DFT results

Zr4N5Te (P-3m1) was studied in r2SCAN meta-GGA, where its density ρ equals 6.27 g cm⁻³, its ΔE vs. competing phases equals 107 meV/atom, its cohesive energy E_c equals 6.47 eV atom⁻¹ and its N(E_F) equals 0.15 per eV per atom. Within r2SCAN meta-GGA, L12 Pt3Sn (Pm-3m) is found to have a density ρ of 17.92 g cm⁻³, a cohesive energy E_c of 5.47 eV atom⁻¹ and a N(E_F) of 0.303 per eV per atom. Within r2SCAN+rVV10, Al2Te2Se (Cmc21) is found to have a density ρ of 4.32 g cm⁻³, a ΔE vs. competing phases of 31 meV/atom and a cohesive energy E_c of 3.69 eV atom⁻¹. Fe6AlGe (Pmmn) was studied in r2SCAN meta-GGA, where its density ρ equals 7.45 g cm⁻³, its ΔE vs. competing phases equals 36 meV/atom, its cohesive energy E_c equals 4.53 eV atom⁻¹ and its N(E_F) equals 0.59 per eV per atom. Mg₂₄Zn₄CrV₃O₃₂ (P4/mmm) was studied in r2SCAN+U, where its density ρ equals 4.26 g cm⁻³ and its ΔE vs. competing phases equals 68 meV/atom. Pr6Dy9H4O15F11 (Cm) was studied in r2SCAN meta-GGA, where its density ρ equals 7.38 g cm⁻³ and its ΔE vs. competing phases equals 23 meV/atom. K2PdSb2 (Cmcm) was studied in r2SCAN+rVV10, where its density ρ equals 4.20 g cm⁻³, its ΔE vs. competing phases equals 119 meV/atom, its cohesive energy E_c equals 2.82 eV atom⁻¹ and its N(E_F) equals 0.42 per eV per atom. Within r2SCAN meta-GGA, TaOsB (Pnma) is found to have a density ρ of 16.84 g cm⁻³, a ΔE vs. competing phases of 163 meV/atom, a cohesive energy E_c of 7.87 eV atom⁻¹ and a N(E_F) of 0.49 per eV per atom. Ba₆MgPd₂W₃O₁₈ (I4/mmm) was studied in r2SCAN meta-GGA, where its density ρ equals 7.51 g cm⁻³, its ΔE vs. competing phases equals 63 meV/atom and its cohesive energy E_c equals 5.83 eV atom⁻¹. Ba₆PdTi₂₃O₅₄ (Pm) was studied in r2SCAN meta-GGA, where its density ρ equals 4.59 g cm⁻³, its ΔE vs. competing phases equals 19 meV/atom and its cohesive energy E_c equals 6.55 eV atom⁻¹. Within r2SCAN meta-GGA, Y₃Os₃Ga₈ (Pm-3m) is found to have a density ρ of 8.84 g cm⁻³, a cohesive energy E_c of 4.72 eV atom⁻¹ and a N(E_F) of 0.297 per eV per atom. Rb₅AgPu₆Cl₃₆ (R3) was studied in r2SCAN+U, where its density ρ equals 3.35 g cm⁻³ and its ΔE vs. competing phases equals 69 meV/atom.